DFT results

A surface W atom (bonded to 10 W, and to F of the adsorbate; level with the adsorbate-free surface's top heavy atom; one of 4 alike) beside the adsorbed product of the step WF6 → WF5* + F* on pristine W(110) (adsorption density 0.88 nm⁻²) was studied in RPBE ΔSCF on r2SCAN+rVV10 geometries (remark: its lab check passed, but had no case like this; the product may have lower forms), where its W 4f7/2 binding energy (referenced to the Fermi level, calibrated to one measured line) equals 31.42 eV and its W 4f7/2 relative binding energy (substrate line set to zero) equals 0.03 eV.